formula	space group	case	functional	remark	result	measured
monoclinic In2Te3	P21/m	keeping the Sc2Te3 lattice	r2SCAN	-	softest optical mode frequency at q = 0 (negative if unstable) 19.55 1/cm	-
tetragonal Mn2Ta	I4/mmm	-	HSE06	without LO-TO splitting	highest-frequency Γ mode without LO–TO splitting 359 1/cm	-
L12 Fe3Ge	-	under biaxial strain of +0.8% in the (001) plane	HSE06	without LO-TO splitting	highest-frequency Γ mode without LO–TO splitting 295 1/cm	-
NaBeAs	P-6m2	-	PET-OMAD-S (machine-learned potential)	-	K_0 41 GPa	-
RbNaZn2P2	P-3m1	-	PBEsol	-	V/N 22 Å3/atom	-
cubic ordered Hf0.5Ti0.5Fe2	F-43m	-	r2SCAN+rVV10	doubtful	formation energy -0.2 eV atom⁻¹	-
tetragonal AgCuGa2Se4	I-4	6 GPa	HSE06	-	unit-cell parameter a 5.668 Å; c-axis length 10.83 Å; mass density 5.980 g/cm^3; mean nearest-neighbour (NN) spacing 2.395 Å; mean bond length between the Se site and its 4 nearest neighbours 2.421 Å	-
monoclinic Al3AsGaN3	Cm	8 GPa	LDA	-	density of electronic states g(E) within roughly 0.2 eV on either side of the Fermi level 0.084 states/eV per atom	-
InAl2N3	P3m1	-2% uniaxial strain along [0001]	HSE06	-	calculated E_gap 2.5 eV	-
trigonal IrRh	P-3m1	-	LDA	-	V/N 14 Å3/atom	-
rhombohedral Cd5PbSe6	R3	-	SevenNet-0 (machine-learned potential)	-	formation energy -0.6 eV atom⁻¹	-
La2AsTe	R-3m	-	LDA	without LO-TO splitting	highest-frequency Γ mode without LO–TO splitting 178 1/cm	-
cubic Ni2O4Sn	Fd-3m	-	r2SCAN+rVV10	not the ground state	V/N 11 Å3/atom	-
rhombohedral BaIn2P2	R-3m	-	r2SCAN	-	formation energy -0.8 eV atom⁻¹	-
tetragonal O6PbTa2	P4/mmm	-	PBEsol	-	average ε_∞ 6.068; isotropically averaged refractive index n(λ → ∞) 2.463; birefringence Δn (n_e − n_o) -0.072	-
HP-LaPdSn	-	+1.5% strain applied along the [11-20] axis	r2SCAN	-	density of electronic states g(E) within roughly 0.2 eV on either side of the Fermi level 0.268 states/eV per atom; ΔE vs. the undeformed cell 1.539 meV per atom; uniaxial stress (tension positive) 1.398 GPa	-
cubic AlHgSc2	Fm-3m	-	LDA	-	formation energy -0.5 eV atom⁻¹	-
cubic HfVW2	F-43m	-	r2SCAN	doubtful: two programs disagree under PBEsol	e-ph coupling constant 0.649	-
AlBN2	Cm	-0.5% biaxial strain in the (010) plane	rev-vdW-DF2	-	unit-cell parameter a 11.28 Å; b-axis lattice constant 2.678 Å; c-axis length 4.885 Å; mass density 3.142 g/cm^3; mean nearest-neighbour (NN) spacing 1.588 Å; shortest Al–neighbor distance in the first coordination shell 1.857 Å	-
orthorhombic Hf4ScTi	Amm2	under biaxial strain of +1.2% in the (100) plane	PBEsol	-	softest optical mode frequency at q = 0 (negative if unstable) 89.01 1/cm	-
triclinic ordered Cd0.5Hg0.5InF5	P-1	-	SG4	-	electron effective mass 0.47 mₑ	-
tetragonal HfRuSc4	P4/mmm	-	HSE06	-	stiffness matrix element C33 108.4 GPa; stiffness matrix element C44 58.48 GPa; isotropic Poisson ratio (VRH) 0.246; polycrystalline longitudinal elastic wave velocity v_l 5.031 km s⁻¹; S-wave velocity of the polycrystalline material 2.922 km s⁻¹; Debye temperature from elastic wave velocities 344.0 K	-
triclinic BrCl5KNaTe	P1	-	PBEsol	-	formation energy -1.2 eV atom⁻¹	-
orthorhombic Si4Ti3W	Pmm2	-	PBEsol	without LO-TO splitting	highest-frequency Γ mode without LO–TO splitting 435 1/cm	-
triclinic CGePbSi8Sn	P1	-	SevenNet-l3i5 (machine-learned potential)	-	formation energy 0.3 eV atom⁻¹	-
orthorhombic CaHf2O6Pb	Imm2	-	SG4	-	electron effective mass 0.50 mₑ	-
rocksalt GaP	Fm-3m	-	LDA	-	formation energy -0.1 eV atom⁻¹	GaP (cubic, F-43m): formation enthalpy = -102 kJ/mol
InN	-	+1.5% shear, axes [1-100] and [0001]	PBEsol	-	softest optical mode frequency at q = 0 (negative if unstable) 83.55 1/cm	-
monoclinic BiF5Ge	C2/c	-	PBEsol	-	softest optical mode frequency at q = 0 (negative if unstable) -114.9 1/cm; average ε_∞ 3.059; isotropically averaged refractive index n(λ → ∞) 1.749	-
orthorhombic MgZr3	Pmmm	-	HSE06	-	calculated E_gap 0.0 eV	-
monoclinic As2Bi6La3Sb	C2/m	under biaxial strain of -1% in the (010) plane	HSE06	-	V/N 28 Å3/atom	-
Ge4F4I3Br	Cm	-	r2SCAN+rVV10	-	electron effective mass 0.52 mₑ	-